orthorhombic ReCs<sub>3</sub>O<sub>4</sub> (space group #44), Cr incorporated on the Re sublattice, sublattice concentration 1/4 | r2SCAN+rVV10 (remark: doubtful) | calculated width of the largest electronic gap close to E<sub>F</sub>: 1.962 eV
AuAg4, (001) film, about 10 Å thick ({100} on the underlying cubic axes), with Li for the outermost Ag | r2SCAN | average DOS within approximately ±0.2 eV of the Fermi level: 0.326 states/eV per atom
tetragonal Co<sub>2</sub>CaSiGe (space group #107), neutral Ge-site vacancy, relative to the pure elements, supercell of 25 atoms | LDA (remark: doubtful: it includes the strain energy of another functional's geometry) | formation energy: 3.64 eV
NbMo3Se7Te (space group P1), W substituting for Mo (next to 5 Se and 1 Te), 1 in 6 | PET-OMAD-S (machine-learned potential) (remark: doubtful: it includes the strain energy of another functional's geometry) | ΔE<sub>sub</sub>: 0.41 eV
FeIr2Ni (space group I-4m2), (100) surface, 7.3 Å film | HSE06 (remark: doubtful) | electron work function: 4.59 eV
cubic SnO<sub>2</sub> (space group #205), Li incorporated on the Sn sublattice, sublattice concentration 1/16 | r2SCAN | lattice parameter a: 5.100 angstrom | mean dopant-site bond length (CN = 6): 2.107 angstrom | ΔV<sub>atom</sub>/V<sub>atom</sub>: -0.020 %
monoclinic NiHf<sub>2</sub>Ge<sub>2</sub> (space group #12), (001) surface plane, film 8.5 angstroms in thickness | r2SCAN | average nearest-neighbor distance: 2.527 angstrom | slab thickness between the outermost nuclei: 6.899 angstrom | shortest interatomic contact: 2.334 angstrom
trigonal Co<sub>3</sub>ZrSc<sub>2</sub> (space group #164), neutral Sc-site vacancy (site 1 of 3), 36 atoms per supercell | r2SCAN+rVV10 | average DOS within approximately ±0.4 eV of the Fermi level: 0.525 states/eV per atom | spin polarisation of the electronic states near the Fermi level: -1.58 % | total magnetization of the cell: 7.033 Bohr magnetons | maximum spin magnetic moment on a single atom: 1.176 Bohr magnetons